dimanganese phosphide [I4/mcm] (applied [001]–[110] shear of +2.4%) was studied in HSE06 hybrid DFT (remark: without LO-TO splitting), where its ω_max(Γ) equals 519 1/cm.
Mo2Co3Cu [R-3m] was studied in HSEsol (remark: doubtful: the cells may be in different spin or electronic states, so their differences needn't come from the stated change), where its N(E) within ~0.2 eV of EF equals 0.448 states/eV per atom.
Within DFT (PBEsol), ScPd5As [P4/mmm] is found to have a C33 of 251.3 GPa, a C44 of 73.94 GPa, a polycrystalline Poisson's ratio ν (Hill average) of 0.326, a longitudinal wave velocity of the polycrystalline aggregate of 5.120 km s⁻¹, a speed of sound (shear waves, polycrystal) of 2.600 km s⁻¹ and a ΘD (elastic) of 346.8 K.
AgCu4Sn [F-43m] was studied in PBEsol+SOC, where its N(E) within ~0.2 eV of EF equals 0.385 states/eV per atom.
Within r²SCAN+rVV10, copper germanide [I4/mmm] is found to have an atomic volume of 12.2 Å3/atom.
Within HSE06 hybrid DFT, calcium fluoroberyllate [I41/a] is found to have a theoretical VBM–CBM gap of 10.35 eV.
CdHgZn2S4 [R3m] (-4.5% axial strain in the [11-20] direction) was studied in HSE06 hybrid DFT, where its unit-cell parameter a equals 4.008 Å, its lattice constant c equals 39.89 Å, its mass density equals 5.314 g/cm3, its mean nearest-neighbour (NN) spacing equals 2.402 Å, its shortest center-to-vertex distance in the Hg coordination polyhedron equals 2.496 Å and its longest Hg bond length in the first coordination shell equals 2.528 Å.
ZrNiCuAl [F-43m] was studied in EAM (force field), where its C11 equals 101.0 GPa, its C12 equals 105.2 GPa and its C44 equals 50.26 GPa.